KPO2NH in R-3, at 300 K
functional: r2SCAN meta-GGA
lattice thermal conductivity (a): 0.83 W/(m K)
lattice thermal conductivity (b): 0.83 W/(m K)
lattice thermal conductivity (c): 1.0 W/(m K)

BaCuO2 in Cmcm, at 300 K
functional: r2SCAN meta-GGA
median free path (heat carriers): 39 nm
median speed (heat carriers): 2.5 km/s
median lifetime (heat carriers): 16 ps

Au2S in Pn-3m, at 300 K
functional: r2SCAN meta-GGA
frequency below which heat is carried (50%): 59 cm-1
frequency below which heat is carried (90%): 142 cm-1

IrSi3P2 in P1
functional: r2SCAN meta-GGA
remark: signs depend on the cell's orientation
piezoelectric stress coefficient (e11): -0.11 C/m²
piezoelectric stress coefficient (e12): -0.10 C/m²
piezoelectric stress coefficient (e13): -0.01 C/m²
piezoelectric stress coefficient (e14): 0.04 C/m²
piezoelectric stress coefficient (e15): -0.02 C/m²
piezoelectric stress coefficient (e16): -0.01 C/m²

beta-FeB, absolute temperature 600 K
functional: r2SCAN meta-GGA
frequency below which heat is carried in 100 nm grains (50%): 157 cm-1
frequency below which heat is carried in 100 nm grains (90%): 229 cm-1

Ru4Al3B2 in P4/mmm
functional: r2SCAN meta-GGA
superconducting temperature at other mu star (0.10): 0.13 K
superconducting temperature at other mu star (0.16): 0.00 K

CdP2 in I4122
functional: r2SCAN meta-GGA
largest shear thickness coupling k2: 0.7 %
largest clamped film e31f: 0.28 C/m²
largest harvesting figure: 0.7 GPa

Ta6S in P-1, absolute temperature 300 K
functional: r2SCAN meta-GGA
frequency below which heat is carried (50%): 51 cm-1
frequency below which heat is carried (90%): 131 cm-1

Ca3Se2S in Immm, absolute temperature 300 K
functional: r2SCAN+rVV10
frequency below which heat is carried in 100 nm grains (50%): 98 cm-1
frequency below which heat is carried in 100 nm grains (90%): 167 cm-1

CuSbAs2 in I-42d
functional: r2SCAN+rVV10
formation energy: 0.1 eV per atom

ordered Hf0.5Ti0.5O2 in P1
functional: r2SCAN meta-GGA
largest shear thickness coupling k2: 5.8 %
largest clamped film e31f: 1.12 C/m²
largest harvesting figure: 4.2 GPa

scheelite-type CrSrO4, electrons
functional: HSE06+SOC
Seebeck coefficient at 600 K (doping 1e+18 per cm³): -753 μV/K
Seebeck coefficient at 600 K (doping 1e+19 per cm³): -555 μV/K
Seebeck coefficient at 600 K (doping 1e+20 per cm³): -360 μV/K
Seebeck coefficient at 600 K (doping 1e+21 per cm³): -184 μV/K

Ba4GeP in P4/mmm
functional: r2SCAN meta-GGA
remark: without LO-TO splitting
highest zone-center phonon frequency: 183 cm⁻¹

AuSbS2 in C2/c
functional: r2SCAN+rVV10 and r2SCAN
electron Frohlich coupling: 0.672
electron polaron binding: 15 meV
electron polaron mass: 0.52 m_e
mean longitudinal polar phonon: 22 meV

beta-CdAg2I4 in I-42m
functional: r2SCAN+rVV10 and r2SCAN
elastic constant (C11): 21.8 GPa
elastic constant (C12): 15.1 GPa
elastic constant (C13): 16.9 GPa
elastic constant (C33): 22.3 GPa
elastic constant (C44): 8.2 GPa
elastic constant (C66): 6.9 GPa

YInAs2O8 in I-4m2
functional: r2SCAN meta-GGA
remark: without LO-TO splitting
highest zone-center phonon frequency: 902 cm⁻¹